First-principles data

r2SCAN+rVV10 run on MnSn2SbTe5 [Cmc21] finished: E_f = -0.22 eV per atom
r2SCAN meta-GGA run on Sr2AuGa3Al4 [P-4m2] finished: shortest Ga–Al distance = 2.59 Å, shortest Au–Al distance = 2.60 Å, shortest Sr–Ga distance = 3.34 Å
r2SCAN meta-GGA run on Sc11Zn4In9 [Cmmm] finished: number of electrons in occupied 3d states per Sc atom = 2.0, DOS-weighted average of E − EF over occupied Sc 3d states = -1.57 eV, number of electrons in occupied 3d states per Zn atom = 9.9, DOS-weighted average of E − EF over occupied Zn 3d states = -7.55 eV, number of electrons in occupied 5s states per In atom = 1.2, DOS-weighted average of E − EF over occupied In 5s states = -6.07 eV
r2SCAN meta-GGA run on CrNiRuAl [F-43m] finished: number of electrons in occupied 3d states per Cr atom = 5.0, DOS-weighted average of E − EF over occupied Cr 3d states = -2.32 eV, number of electrons in occupied 3d states per Ni atom = 8.8, DOS-weighted average of E − EF over occupied Ni 3d states = -2.63 eV, number of electrons in occupied 4d states per Ru atom = 7.5, DOS-weighted average of E − EF over occupied Ru 4d states = -3.00 eV
r2SCAN meta-GGA run on Ni2Pd4Pt3 [C2/m] finished: unscreened plasma frequency = 4.83 eV, rms electron group velocity at EF = 3.80 ×10⁵ m/s, bulk resistivity × electron mean free path = 9.63 ×10⁻¹⁶ Ω m², lowest plasma frequency ωp = 3.96 eV, maximum plasma frequency = 5.33 eV, resistivity–mean free path product along the best axis = 8.09 ×10⁻¹⁶ Ω m²
r2SCAN+rVV10 run on AgIn4SbSe8 [R3m] (remark: metallic, and in good metals electrons carry most of the heat) finished: B/G = 4.52, vl = 3.63 km/s, transverse speed of sound = 1.50 km/s, mean sound speed = 1.70 km/s, Debye temperature (ΘD) = 169 K, glass limit of κ_lat = 0.41 W/m·K
r2SCAN meta-GGA run on Ba2PdCu3 [Fmmm] finished: ε2^inter(3 eV) = 9.0, ε2^inter(5 eV) = 3.4
r2SCAN meta-GGA run on Ag6InBi [Pmm2] finished: minimum Ag–Ag interatomic distance = 2.90 Å, shortest Ag–In distance = 2.96 Å, shortest Ag–Bi distance = 3.05 Å
r2SCAN meta-GGA run on Hf2TiNi2Pd2As4 [Pm] finished: E_f = -0.77 eV per atom
r2SCAN+rVV10 run on Ba3Bi4 [Cmcm] finished: average volume per atom = 39.3 A^3/atom
r2SCAN+rVV10 run on tetragonal K2SnCl6 [P4/mnc] finished: barycentre of the filled part of the Cl 3p band referenced to the valence band edge Ev = -1.23 eV
r2SCAN+U run on MgTi8O16 [P1] finished: shortest Ti–O distance = 1.80 Å, shortest Mg–O distance = 1.91 Å
r2SCAN+rVV10 run on CsH6I3 [P-1] finished: calculated Eg^dir (with SOC) = 4.55 eV
r2SCAN meta-GGA run on Au3InGaSb [P2_1/m] finished: absolute value of eQV_zz/h at the gallium nucleus = 15.1 MHz, frequency of the uppermost Ga NQR line = 7.67 MHz, Sb-site Vzz = 3.57 ×10²¹ V/m², Sb-site field-gradient asymmetry parameter = 0.20, absolute value of eQV_zz/h at the antimony nucleus = 46.8 MHz, frequency of the uppermost Sb NQR line = 13.9 MHz
r2SCAN meta-GGA run on CaPd7Ge2 [I4/mmm] finished: ε2^inter(0.5 eV) = 79, ε2^inter(0.75 eV) = 51, ε2^inter(1 eV) = 31, ε2^inter(1.25 eV) = 20, ε2^inter(1.5 eV) = 25, ε2^inter(2 eV) = 22
r2SCAN+rVV10 run on Ba2YGeSe5 [Cmc21] finished: average Bader charge of Ba = 1.46 e, average Bader charge of Y = 1.96 e, average Bader charge of Ge = 0.78 e, average Bader charge of Se = -1.13 e